Computed values

hybrid DFT (HSE06) predicts that a Zn atom (bonded to 3 O at 1.89 to 1.97 Å and 1 F at 2.14 Å; bonded to the added F; 4.2 Å into the amorphous InGaZnO4 from the interface) at an O vacancy with added F (charge +1; 3.5 Å into the amorphous InGaZnO4 from the interface) in a stack of bilayer model 2 of a-SiO2 on top of a-InGaZnO4 (remark: one small model of the interface) has a zinc partial atomic charge (IAO scheme, ground state) of 1.53 e.
r²SCAN+rVV10 gives the band of the O-H stretch of hydrogen-bonded OH bonded to Si (the higher in wavenumber of 2 such; one mode per cell) at the reacting site after the step O-H* + RuCpEt(CO)2 → O-Ru(C5H5)(CO)2* + C2H6 on (101) surface of α-cristobalite SiO2 with 4.9 Q³ silanols/nm² (1.6 nm² cell) (remark: such values missed their lab check in r2SCAN+rVV10; the product may have lower forms; rough for a hydrogen-bonded group) a Morse-corrected vibrational frequency of 3418 cm^-1.